Computed values

* amorphous Si$_{40}$C$_{44}$H$_{60}$ (SiC:H, [H] = 42 at.%), reaction Si-H + CH3OH → Si-OCH3 + H2 of one molecule with one Si-H bond, at one 1.49 Å bond picked as typical, with the attacked Si bonded to 1 H and 3 C, and the leaving H to 1 Si, in the product: r²SCAN+rVV10 (remark: the glass is a bond-switching model) distance between the attacked Si and the O of the molecule 1.64 Å
* H$_{12}$Si$_{108}$ model of a-Si:H with 10% H, reaction Si-H + CH3OH → Si-OCH3 + H2 of one molecule with one Si-H bond, at one 1.49 Å bond picked for a low product, with the attacked Si bonded to 1 H and 3 Si, and the leaving H to 1 Si, in the product: r²SCAN+rVV10 (remark: a learned potential made the glass) distance between the attacked Si and the O of the molecule 1.64 Å